Simulation summary

Compound	Symmetry	Method	Result
C₇H₁₁N₃O	P2₁/m, no. 11	r2SCAN+rVV10	N 2p orbital occupancy per atom 3.3; nitrogen 2p band centre (filled states only, valence band top at zero) -4.19 eV
Cd₂OTe	I4̄2d, no. 122	r²SCAN	Te 5p orbital occupancy per atom 5.1; tellurium 5p band centre (filled states only, valence band top at zero) -1.74 eV
KNaZrF₆	P3̄1c, no. 163	r²SCAN	K 3p orbital occupancy per atom 6.0; potassium 3p band centre (filled states only, valence band top at zero) -8.48 eV; Zr 4d orbital occupancy per atom 1.5; zirconium 4d band centre (filled states only, valence band top at zero) -1.85 eV; F 2p orbital occupancy per atom 5.6; fluorine 2p band centre (filled states only, valence band top at zero) -0.80 eV
CoNi₂AuN	P4/mmm, no. 123	r²SCAN	Co 3d orbital occupancy per atom 7.6; centre of gravity of the occupied Co 3d states with respect to the Fermi energy -2.84 eV; Ni 3d orbital occupancy per atom 8.8; centre of gravity of the occupied Ni 3d states with respect to the Fermi energy -1.74 eV; Au 5d orbital occupancy per atom 9.7; centre of gravity of the occupied Au 5d states with respect to the Fermi energy -4.74 eV